Computed values

wurtzite magnesia (10-10) surface, 5.7 Å film by HSE06 -> CBM depth below vacuum 2.27 eV; vs measured: MgO (rocksalt, Fm-3m): electron affinity = 0.85 eV (300 K)
BiSc2SbSe2Te4 (space group Pm) by SevenNet-0 (machine-learned potential) -> G_VRH 7.04 GPa, VRH Young's modulus 18.11 GPa, highest Gamma-point phonon wavenumber of the calculated cell 187.5 cm^-1, E_mix (ref. BiSb3Se2Te4 and BiSc3Se2Te4, both P1) 36.05 meV atom⁻¹